Compound	System	Functional	Remark	C_Q(⁶⁷Zn) [MHz]
amorphous InGaZnO4	Zn atom (bonded to 5 O; to 4 O without the defect; 3.28 Å from the defect) at interstitial H (charge -1; as H on metal; nearest metals In at 1.9 Å, In at 2.0 Å, Zn at 3.3 Å, Zn at 3.3 Å and Ga at 3.3 Å)	HSE06 on r²SCAN geometries	such values missed their lab check; a learned potential made the glass; usually not the lowest form at this charge	-19.7